Computed values

monoclinic Tl3KSe2 (C2/m)
functional: DFT-HSE06
computed lowest direct bandgap: 1.57 eV
computed E_gap with SO coupling: 0.74 eV
theoretical density: 6.50 g cm⁻³
formation energy with respect to competing phases: 26 meV per atom

tetragonal Ga2GeSe (P-4m2)
functional: DFT-HSE06
computed lowest direct bandgap: 0.86 eV

Li2(OH)I (Pnma)
functional: HSE06+D3
computed lowest direct bandgap: 5.73 eV
theoretical density: 2.98 g cm⁻³
formation energy with respect to competing phases: 8 meV per atom

Bi2S3 (Pnma)
functional: HSE06+D3
computed lowest direct bandgap: 1.92 eV
theoretical density: 7.23 g cm⁻³
formation energy with respect to competing phases: -90 meV per atom
experiment: density 6.78 g/cm³ (bismuthinite); Bi2S3 (Pnma): smallest direct gap 1.7 eV (electrodeposited film)

stibnite Sb2S3 (Pnma)
functional: DFT-HSE06
computed lowest direct bandgap: 1.95 eV
experiment: smallest direct gap 1.72 eV (single crystal, optical absorption)

monoclinic Mg3Te2S (Cc)
functional: DFT-HSE06
computed lowest direct bandgap: 3.21 eV
computed E_gap with SO coupling: 3.02 eV

tetragonal MnCuTlS2 (I-4m2)
functional: DFT-HSE06
computed lowest direct bandgap: 2.14 eV

orthorhombic GaAsSe (Pnma)
functional: DFT-HSE06
computed lowest direct bandgap: 1.72 eV

monoclinic Ga2BaO4 (P21/m)
functional: DFT-HSE06
computed lowest direct bandgap: 4.93 eV
computed E_gap with SO coupling: 4.91 eV

triclinic Nb2LiO5 (P1)
functional: DFT-HSE06
computed lowest direct bandgap: 1.37 eV
theoretical density: 4.94 g cm⁻³
formation energy with respect to competing phases: 55 meV per atom

monoclinic W2NdKO8 (C2/m)
functional: DFT-HSE06
remark: 4f levels left out
computed lowest direct bandgap: 5.24 eV
computed E_gap with SO coupling: 5.16 eV

rhombohedral SnIn2ZnO6 (R3)
functional: DFT-HSE06
computed lowest direct bandgap: 3.05 eV